First-principles data

HSE06 ΔSCF run on SiO2 on Si(110), Si atom (bonded to 3 O at 1.62 to 1.64 Å and 1 Si at 2.41 Å; 1.2 Å from the defect's centre; 2.6 Å into the amorphous SiO2 from the interface) at an O vacancy (charge 0; 3.4 Å into the amorphous SiO2 from the interface) in a stack (remark: atoms' shifts narrowly missed their lab check; one small model of the interface; the frozen core made Si's shifts 12% too large in test molecules) finished: change in the same atom's Si 2p binding energy on introducing the defect = -0.53 eV
PBEsol ΔSCF on r²SCAN geometries run on Si-I, Sn_Si-N_i pair, charge +1, atom: Si with 1 N at 1.75 Å, 3 Si at 2.32 to 2.59 Å and 1 Sn at 2.71 Å, 1.8 Å from the defect (remark: such values missed their lab check; one k-point can split like atoms by about 0.3 eV; the frozen core may make Si's shifts 10 to 20% too large) finished: Si 2p core-level shift (CLS) referenced to the ideal bulk crystal = 1.06 eV